Simulation summary

Compound; Space group; System; Functional; Remark; ¹⁷⁷Hf Fermi contact hyperfine interaction [MHz]; ¹⁷⁷Hf anisotropic hyperfine parameter b (A∥ = a + 2b) [MHz]
monoclinic HfO2; P21/c; La on Hf's site next to Sc on Hf's site, charge -1, spin 1/2, about C1 symmetry, nucleus: Hf with 7 O at 2.02 to 2.30 Å, 3.82 Å from the atom with the most spin; hybrid DFT (HSE06); "this charge is never the stable one; the isotropic part lacks core polarization"; 0.78; 2.11